According to MS-B86bl, In6P5Sb in P3m1 has a formation energy of -0.16 eV per atom.
At the PET-OMat-S (machine-learned potential) level, the hafnium ruthenium nitride HfRu3N4 in No. 221 shows a formation energy of 0.05 eV per atom.